Simulation summary

Calculations on the (001) face of rock-salt OZn (6.4 Å film) with GGA-PBEsol yield a ⟨d_NN⟩ of 2.117 Å, a film thickness measured between the outermost atomic centers of 4.295 Å and a minimum distance between any two atoms of 2.101 Å.
With LDA, we obtain for a 2D sheet of S4SnTi (space group P2/m, No. 10) (1 layer) (remark: doubtful: it includes the strain energy of another functional's geometry) a formation energy per atom of -0.9 eV/atom.
Calculations on the (11-20) surface of Cd2Mn3Te5 (space group R3m) (6.8 Å film) with GGA-PBEsol (remark: not the ground state) yield a calculated bandgap of 0.0 eV.
With MACE-MPA-0 (machine-learned potential), we obtain for HfSe4Ti (space group Pc, No. 7) an incompressibility of 45 GPa.